Calculated properties

r2SCAN on HSE06 geometries gives F on O's site next to N on O's site in β-Ga2O3 in C2/m (charge +1, spin 1/2, on the O site with 3 Ga at a mean 1.91 Å and the O site with 3 Ga at a mean 1.87 Å, about C1 symmetry, nucleus: Ga with 4 O at 1.83 to 1.89 Å, 3.41 Å from the atom with the most spin) a ⁶⁹Ga quadrupole coupling constant of 19.1 MHz and a local spin population from Voronoi analysis of -0.001 electrons.
PBEsol + non-self-consistent spin-orbit coupling on rescaled r2SCAN geometries predicts that a free-standing (0001) slab, 1.49 nm thick, of ruthenium metal (Ru) in P6_3/mmc (7 monolayers, 300 K, transport along [1-100]) (remark: not checked against measurements) has a width-normalised Sharvin conductance G_Sh/W of 30.5 G₀/nm, a ballistic conductance per unit cross-sectional area of 1.59 ×10¹⁵ S/m², a ballistic conductance per area normalized to the bulk value of 1.13 and an electrical conductivity normalized to the bulk value for the same constant relaxation time of 0.915.
transition-state theory on r2SCAN+rVV10 predicts that the etch step *TaOF2 + *F → TaOF3(g) (the Ta is an adatom, and takes F from the terrace) on Ta(110) with 3.3 F/nm² on the terrace (1.23 nm² slab cell) (remark: not checked against measurements; the products lie above the transition state) has a log10 k for crossing the barrier at 25 °C (k in s⁻¹) of -1.2, a log10 k for crossing the barrier at 250 °C (k in s⁻¹) of 4.9 and a log10 k for crossing the barrier at 600 °C (k in s⁻¹) of 8.2.
RPBE//rev-vdW-DF2 predicts that the detachment of one carbon atom from a C4* star to form CCC* and C* on Ir(211) (star-C4: three bare carbon atoms around a fourth) (remark: not checked against measurements; the surface itself rearranges) has a reaction energy for separately adsorbed reactants and products of -0.77 eV.
detailed balance with unit sticking on RPBE//rev-vdW-DF2 predicts that HF adsorbed at the Al-terminated γ-TiAl(110) surface (remark: the same calculation in rev-vdW-DF2 missed its lab check on binding energies; some starts fell apart, so it may be short-lived) has a desorption rate constant at 200 °C, log10(k/s⁻¹) of 12.4, a desorption rate constant at 300 °C, log10(k/s⁻¹) of 12.5 and a desorption rate constant at 400 °C, log10(k/s⁻¹) of 12.6.
ωB97M-V//PBE0-D3(BJ) gives the gas-phase reaction TiF4(C2H4) → TiF4 + C2H4 (remark: not checked against measurements; a ligand is only loosely held) a bond dissociation energy at 298 K (as an enthalpy) of 13.8 kJ mol⁻¹, a Gibbs energy change on reaction at 298 K and 1 bar of -19 kJ mol⁻¹, a Gibbs energy change on reaction at 500 K and 1 bar of -43 kJ mol⁻¹ and a Gibbs energy change on reaction at 700 K and 1 bar of -67 kJ mol⁻¹.
scalar-relativistic LDA predicts that a single gas-phase pair of neutral Ni and Xe atoms (energies in the center-of-mass system, collision at zero impact parameter, lowest state found) (remark: not checked against measurements) has an internuclear separation at closest approach for E = 1 eV of 1.853 Å, an internuclear separation at closest approach for E = 3 eV of 1.742 Å, an internuclear separation at closest approach for E = 10 eV of 1.557 Å, an internuclear separation at closest approach for E = 30 eV of 1.341 Å, an internuclear separation at closest approach for E = 100 eV of 1.087 Å and an internuclear separation at closest approach for E = 300 eV of 0.867 Å.
DFT (r2SCAN) gives a free-standing (001) slab, 0.84 nm thick, of nickel monosilicide (NiSi) in Pnma (12 atomic planes, both surfaces ending in Si 0.59 Å above the adjacent Ni plane as cut, ordered F overlayer adsorbed on the upper surface at 5.9 atoms nm⁻², current in the [010] direction at 300 K, from atomic-sphere projections) a fraction of the ballistic conductance carried by layer 12 from the top (Si) of 5.4 %.
r2SCAN+rVV10 gives a single Ru adatom on Mo(110) with Bi in a quarter of its top layer (remark: the adatom is metastable, as it's lower once it enters or rearranges the surface; the adatom is partly embedded, or the surface buckles under it; the added element's arrangement is assumed) an adatom–Mo bond length (shortest) at the most stable site of 2.37 Å, an adatom height at the lowest-energy site, relative to the outermost atom of the clean surface of 0.65 Å, a Bader charge at the lowest-energy site of -0.61 e and an absolute Hirshfeld spin moment of the adatom at its most stable site of 0.00 μ_B.
PBEsol ΔSCF on r2SCAN+rVV10 geometries predicts that a C atom (in C3H9Si; bonded to 3 H and Si, and to Si of the surface) of the adsorbed product of the step SiMe3(NMe2) → SiMe3* + NMe2* on bare (0001)-oriented β-Si3N4 surface (surface coverage 0.67 nm⁻²) (remark: not checked against measurements; the surface is metastable, as it has a lower form; the product may have lower forms) has a ΔBE(C 1s) vs. C bonded to 3 H and 1 Si in Me3SiNMe2(g) of 0.67 eV.
DD-r2SCAN predicts that the Al–vacancy complex (Al_Hf–V_O) in monoclinic hafnium dioxide in P2_1/c (charge-state-specific ground-state geometry) (remark: not checked against measurements) has a relaxation volume in charge state +1 with the Fermi level at the valence band maximum of -4.2 Å3, a relaxation volume for q = +1, E_F at the CBM of -3.0 Å3, a ∂E^f/∂ε_biax, (001) plane, tensile ε > 0, q = +1, E_F = VBM of 159 meV/% and a dE_f/dε (uniaxial stress ∥ [100], tensile ε > 0, q = +1, E_F = E_VBM) of 43 meV/%.
HSE06-D3//r2SCAN+rVV10 predicts that Sn(NMe2)4 adsorbed on bare amorphous InGaZnO4 (molecular adsorption, coverage 0.86 nm⁻²) (remark: not checked against measurements; one small patch, and a learned potential made the glass) has an E_ads (negative for stable adsorption) of -3.70 eV.
LAK on r2SCAN geometries gives an O atom (bonded to 1 In and 3 Zn; 2.89 Å from the defect) at an O vacancy (charge +2; the missing O was bonded to 1 In and 3 Zn; nearest metals Zn at 2.3 Å, Zn at 2.3 Å, Zn at 2.5 Å, In at 2.5 Å and Zn at 3.0 Å) in amorphous In-Zn oxide (In:Zn = 1:1) (remark: such values missed their lab check; a learned potential made the glass) an oxygen-17 quadrupolar coupling C_Q of 2.09 MHz.
transition-state theory on rev-vdW-DF2//r2SCAN+rVV10 predicts that the reaction O-H* + MoO2Cl2 → O-MoO2Cl* + HCl at a full inhibitor layer of 2,2,6,6-tetramethyl-3,5-heptanedione (enol) (bound by Hthd + OH* → C11H19O2* + H2O; 1.4 per nm²), less one molecule per cell, on a-SiO2 with an OH site density of 4.1 sites/nm² (at a gas pressure of 10 Pa, in a 1.45 nm² simulation cell) (remark: not checked against measurements; one patch of a glass that a learned potential made; the slab has a lower form; with estimated vibrations) has a log10 of the site-normalized net reaction rate in s⁻¹ at 250 °C, with competing channels neglected of 1.6, a log10 of the site-normalized net reaction rate in s⁻¹ at 400 °C, with competing channels neglected of 1.1 and a log10 of the site-normalized net reaction rate in s⁻¹ at 550 °C, with competing channels neglected of 0.7.
DFT (r2SCAN) predicts that aluminium oxide (Al2O3) in R-3c (corundum structure, (11-20)[1-100] shear, all other stress components relaxed) (remark: past the first instability in r2SCAN) has a τ_true(γ = 17.5%) of 20.5 GPa, a τ_true(γ = 19.2%) of 20.1 GPa and a τ_true(γ = 21%) of 19.2 GPa.
r2SCAN + Landauer transport gives the metal-to-metal interface of bcc W(110) with an interfacial S dose of 7 × 10¹⁴ at/cm² (stack given from the bottom upwards, close-packed rows aligned) (remark: this method missed its lab check on sharp joins of pure metals; an idealized interface) a specific resistance of 1.63 fΩ m², a ⟨R⟩, average electron reflection probability of 56.6 % and a G/A (Landauer) of 0.3477 ×10¹⁵ S/m².